Task: estimate the HSE06 result for the (001) surface of Cr2TeO6 (P42/mnm) (ending in half a plane of TeO2 over CrO2, from the bulk band edges).
Answer: IP 7.17 eV

Task: estimate the r2SCAN result for a (101) slab of NbO2 (I41/a) (terminated by 2 O, with 2 O and Nb beneath, from the bulk band edges).
Answer: IP 4.53 eV

Task: estimate the r2SCAN+rVV10 result for a (011) slab of K3NbS4 (Pnma) (S-terminated, with S beneath, from the bulk band edges).
Answer: IP 5.95 eV

Task: estimate the r2SCAN result for a (101) slab of tetragonal Cu2CdGeSe4 (terminated by a half layer of Cd, with Se beneath, from the bulk band edges).
Answer: IP 4.88 eV

Task: estimate the HSE06 result for the (110) surface of HgBeS2 (Pna21) (ending in S over Be, from the bulk band edges).
Answer: IP 6.56 eV

Q: What does r2SCAN+rVV10 give for a (210) slab of NaCl-type CaSe (terminated by a half layer of CaSe, with CaSe beneath, from the bulk band edges)?
A: The IP is 5.03 eV.

Q: What does r2SCAN give for the (101) surface of Na5Al3F14 (P4/mnc) (ending in F over F, F, Na, NaAl, Na, F, F, F, F, F and F, from the bulk band edges)?
A: The IP is 9.37 eV.

Task: estimate the r2SCAN+rVV10 result for a (100) slab of Ca2YGaTe5 (Cmc21) (Ca2YGaTe5-terminated, with Ca2YGaTe5 beneath, from the bulk band edges).
Answer: IP 5.20 eV

Task: estimate the r2SCAN result for a (10-10) slab of Pb5(PO4)3Cl (P63/m) (Pb-terminated, with 2 O beneath, from the bulk band edges).
Answer: IP 6.05 eV

Q: What does HSE06 give for a (101) slab of Ba8Al10O5(BO3)12 (P-1) (terminated by 2 Al (out of Al2O3B3), with 2 O (out of O3B), 2 O, OB (out of O3B), O3B3 (out of Al2O3B3) and O beneath, from the bulk band edges)?
A: The IP is 7.99 eV.

Q: What does r2SCAN give for a (20-1) slab of Al4GeO8 (C2/m) (O-terminated, with Al beneath, from the bulk band edges)?
A: The IP is 9.37 eV.

Q: What does r2SCAN give for the (10-10) surface of LaInWO6 (P-31c) (ending in In (out of InW) over 2 O, 2 O, W (out of InW) and 2 O, from the bulk band edges)?
A: The IP is 6.04 eV.

Q: What does HSE06 give for a (100) slab of Ba2SmOsO6 (Fm-3m) (O-terminated, with 2 Ba beneath, from the bulk band edges) (remark: 4f levels left out)?
A: The IP is 3.58 eV.

Task: estimate the HSE06 result for a (100) slab of ordered In0.25Ga0.75Sb (P-43m) (terminated by a half layer of Ga, with 2 Sb beneath, from the bulk band edges).
Answer: IP 4.61 eV

Task: estimate the HSE06 result for a (110) slab of CuRhSnS4 (Imma) (terminated by a half layer of Cu, with S beneath, from the bulk band edges).
Answer: IP 6.04 eV

Task: estimate the r2SCAN result for a (010) slab of SnWO4 (Pnna) (terminated by a half layer of Sn, with O beneath, from the bulk band edges).
Answer: IP 5.20 eV

Task: estimate the r2SCAN+rVV10 result for the (010) surface of RbAuUSe3 (Cmcm) (ending in half a plane of Rb over 2 Se, from the bulk band edges).
Answer: IP 2.44 eV

Task: estimate the HSE06 result for a (11-20) slab of YCo(CN)6 (P63/mmc) (terminated by 2 C, with 2 N and YCoC2N2 beneath, from the bulk band edges).
Answer: IP 7.59 eV

Q: What does HSE06 give for the (100) surface of TlIn3S5 (C2/m) (ending in TlS over In, from the bulk band edges)?
A: The IP is 6.52 eV.

Q: What does r2SCAN give for a (121) slab of Na3AlP2 (Ibam) (Na-terminated, with Na and NaAl beneath, from the bulk band edges)?
A: The IP is 3.32 eV.

Q: What does r2SCAN+U give for a (130) slab of CaV2O4 (C2221) (CaO-terminated, with 2 O beneath, from the bulk band edges)?
A: The IP is 3.29 eV.

Q: What does HSE06 give for the (100) surface of LiCa2C3H (P4/mbm) (ending in Ca over C, from the bulk band edges)?
A: The IP is 2.03 eV.

Q: What does r2SCAN+rVV10 give for the (101) surface of RbBaTaS4 (Pnma) (ending in 2 S over Rb, from the bulk band edges)?
A: The IP is 5.35 eV.

Q: What does r2SCAN give for a (10-12) slab of SiC (P63mc) (C-terminated, with Si (out of SiC), C, C, a half layer of Si, Si (out of SiC), SiC (out of SiC2), C, C, 2 Si, Si (out of SiC), 2 C, C, Si, 2 Si (out of Si2C) and SiC beneath, from the bulk band edges)?
A: The IP is 6.21 eV.
As measured, SiC (cubic, F-43m) has an ionisation energy of 7 eV (photoemission threshold).